Computed values

| Crystal | Symmetry | System | Functional | Remark | Result |
|---|---|---|---|---|---|
| ZrNb2N3 | P-6m2 | neutral N vacancy (site 2 of 3), 48-atom cell | DFT (r2SCAN) | - | electronic density of states near the Fermi level (within about 0.4 eV) 0.357 states/eV per atom |
| tetragonal BiIn2Ni8 | No. 123 | neutral In vacancy (V_In), supercell size: 44 atoms | DFT-PBEsol | - | electronic density of states near the Fermi level (within about 0.4 eV) 1.111 states/eV per atom; near-EF spin polarization -16.04 %; total spin moment ms of the cell 4.21 μ_B; largest on-site spin moment 0.324 μ_B |
| rhombohedral Al2Zn13 | No. 166 | neutral H in an interstitial position (H_i), in the aluminum-rich limit, using a cell of 30 atoms | optPBE-vdW | doubtful: it includes the strain energy of another functional's geometry | formation energy E_f 1.62 eV |
| monoclinic W2Ca2N5 | No. 12 | (001) surface, film 11.4 angstroms in thickness | hybrid DFT (HSE06) | - | E_vac − EF 2.61 eV |
| Ni2SnSb | P-6m2 | (11-20) surface, 9.8 Å film | HSE12s | - | electronic density of states near the Fermi level (within about 0.2 eV) 0.476 states/eV per atom |
| Sn3PtS8 | R-3m | - | LAK | - | conduction-band effective mass 0.48 m_0 |
| monoclinic Ga6Te3SeS2 | No. 8 | Sn-for-Ga substitution (Sn_Ga) (site 4 of 6), substituted fraction x = 1/18 | HSE06+D3(BJ) | doubtful | substitution energy E_sub 1.55 eV |
| tetragonal InZrSc | No. 107 | (100) surface, film 6.6 angstroms in thickness | DFT (LDA) | doubtful: it includes the strain energy of another functional's geometry | γ_surf 1.71 J m⁻² |
| monoclinic PtSn4S5Se5 | No. 8 | 2D form, number of layers: 1 | r2SCAN+D3(BJ) | - | formation energy from the elements -0.43 eV/atom |
| orthorhombic RhIr | No. 59 | (100) surface, film 12.1 angstroms in thickness | hybrid DFT (HSE06) | - | computed bandgap 0.00 eV |
| tetragonal Rh3TaTi2 | No. 123 | (110) surface, film 8.2 angstroms in thickness | DFT-PBEsol | - | electronic density of states near the Fermi level (within about 0.2 eV) 1.012 states/eV per atom |
| tetragonal Cu4TiMg | No. 123 | neutral Cu vacancy (V_Cu) (14-fold site), supercell size: 24 atoms | DFT-PBEsol | - | electronic density of states near the Fermi level (within about 0.4 eV) 0.599 states/eV per atom; near-EF spin polarization 6.55 %; largest on-site spin moment 0.315 μ_B |